Calculated properties

La3Au3SbAs2H3 in R3 was studied in PET-OMAD-S (machine-learned potential), where its formation energy from the elements equals -0.81 eV/atom.